First-principles data

Formula & Symmetry & System & Theory & Result \\
\hline
InGaSe2 & - & sheet, +4% biaxial strain in its plane & DFT (LDA) & lowest optical phonon at the zone centre (negative if imaginary) 45.13 cm⁻¹ \\
ordered Hf$_{0.25}$Zr$_{0.75}$O$_{2}$ & I$\bar{4}$2m & - & DFT-PBE & formation energy -3.45 eV per atom \\